Computed values

GGA-PBEsol predicts that neutral Si on the Ge site in WGeSi (I4mm, no. 107) (27-atom cell, μ_i = μ_i(pure element)) (remark: doubtful: it includes the strain energy of another functional's geometry) has a defect formation energy of -0.54 eV.
GGA-PBEsol gives a neutral Si-site vacancy (site 6 of 6) in ordered Si₀.₅Ge₀.₅ (Cm, no. 8) (supercell size: 36 atoms, chemical potential limit: Ge-rich) a defect formation energy of 3.27 eV.
PET-MAD-S 1.6 (machine-learned potential) predicts that a neutral As-on-Ga antisite in GaAl2As3 (C2/m) (30-atom cell, from the pure elements) has a defect formation energy of 0.46 eV.
GGA-PBEsol gives a neutral Ga-site vacancy (site 2 of 3) in ordered Ga₀.₅Al₀.₅As (Cm, no. 8) (36-atom cell, μ_i = μ_i(pure element)) (remark: doubtful) a defect formation energy of 3.37 eV.
PBEsol+D3(BJ) gives a neutral O vacancy (next to 1 Si) in Sn2GeSiO8 (Pmmm) (24-atom cell, from the pure elements) (remark: doubtful: it includes the strain energy of another functional's geometry) a defect formation energy of 3.57 eV.
SevenNet-0 (machine-learned potential) gives a neutral Sn-site vacancy (site 1 of 2) in SnGeSiN₄ (Pm, no. 6) (28-atom cell, μ_i = μ_i(pure element)) a defect formation energy of 6.35 eV.
PET-OMAD-S (machine-learned potential) gives neutral Zn on the S site (site 2 of 2) in ZnMg₂S₃ (Immm, no. 71) (30-atom cell, μ_i = μ_i(pure element)) a defect formation energy of 4.37 eV.
DFT-LDA gives a neutral Ga-site vacancy (site 1 of 3) in ordered Ga₁.₅Al₀.₅O₃ (R3, no. 146) (40-atom cell, μ_i = μ_i(pure element)) (remark: doubtful: it includes the strain energy of another functional's geometry) a defect formation energy of 9.25 eV.